With HSE06, we obtain for the (001) face of cubic SnTe (9.4 Å film) a calculated Eg^dir of 0.512 eV. In experiments on bulk SnTe (NaCl type, Fm-3m), the band gap is 0.18 eV (at L).